Task: estimate the HSE result for the (Al_Hf + H_i) complex in HZO (HfZrO4) (space group Pc, monoclinic) (polar orthorhombic phase, Hf and Zr in alternate (001) planes, charge +1, spin 1/2, about C1 symmetry, nucleus: Zr with 7 O at 2.04 to 2.29 Å, 2.28 Å from the atom with the most spin) (remark: a lower, rearranged state exists).
Answer: quadrupolar coupling constant of ⁹¹Zr -35.7 MHz, asymmetry parameter of the electric-field-gradient (EFG) tensor 0.26, net spin within the atom's Voronoi cell -0.009 electrons, local s-channel spin population (PAW-sphere projection) -0.002 electrons and d-orbital spin population in the atom's PAW sphere -0.006 electrons

Task: estimate the r2SCAN on HSE06 geometries result for Be_Zr in m-zirconium dioxide (charge -1, spin 1/2, about C1 symmetry, nucleus: Zr with 7 O at 2.03 to 2.29 Å, 4.25 Å from the atom with the most spin) (remark: this charge is never the stable one).
Answer: quadrupolar coupling constant of ⁹¹Zr 24.7 MHz and net spin within the atom's Voronoi cell 0.008 electrons